Calculated properties

Hf3ZrS8 in R-3m, +3.6% uniaxial strain along [1-100], other dimensions held; GLLB-SC; harmonic mean of the directional hole effective masses 0.449 m0
Cd2HgZn2Se5 in R3m; DFT-r2SCAN; harmonic mean of the directional hole effective masses 0.213 m0
ZnCsP in P6̄m2, ε = -2.4% along [11̄00], all other strain components zero; PBEsol+D3(BJ); harmonic mean of the directional hole effective masses 0.265 m0; strain-induced change in total energy 5.376 meV per atom; axial stress under uniaxial loading (tensile positive) -2.769 GPa
TaBiBa₂O₆ in R3̄, P = 6 GPa; DFT-PBEsol (remark: doubtful); harmonic mean of the directional hole effective masses 0.395 m0
Rb₂TeSeS₄ in P1, ε = +2.4% along [001], all other strain components zero; DFT-HSE06 (remark: doubtful); harmonic mean of the directional hole effective masses 1.397 m0
Pb₂Zn₂KRb₃ in Pm, (001) biaxial strain, ε∥ = -2.25%, ε⊥ = 0; DFT-PBEsol; harmonic mean of the directional hole effective masses 1.043 m0; strain-induced change in total energy 3.881 meV per atom; mean in-plane stress σ∥ (positive = tensile) -0.695 GPa
Sr3V2O8 in C2, +1.6% biaxial strain in the (001) plane, other dimensions held; DFT-PBEsol (remark: doubtful); harmonic mean of the directional hole effective masses 2.912 m0
C₄OS₅ in Pc, P = 2 GPa; r2SCAN+D3(BJ)-ATM+SOC; harmonic mean of the directional hole effective masses 1.576 m0